DFT results

1. NiP8 (space group C2/m): r2SCAN+rVV10 theoretical density 3.19 g/cm3
2. NiAsP (space group P213): r2SCAN net magnetic moment μ 0.00 Bohr magnetons per atom
3. V2Ni (space group I4/mcm): r2SCAN V/N 12.7 Å^3/atom
4. MgPd2Ag (space group Fm-3m): r2SCAN bulk resistivity at room temperature 3.5 uOhm cm
5. Ni3CdSnS2 (space group R-3m): r2SCAN theoretical energy gap 0.00 eV
6. SrLa2Ti3O10 (space group Cmcm): r2SCAN ΔHf -3.57 eV atom⁻¹
7. ScNiSn (space group Pnma): r2SCAN r2SCAN square-wire resistivity ρ (w = 8 nm, T = 300 K) 37.3 uOhm cm
8. Li2BC (space group P63/mmc): r2SCAN+rVV10 frequency of the lowest Γ-point optical mode 36 cm⁻¹, maximum zone-center phonon frequency without the nonanalytic correction 1179 cm⁻¹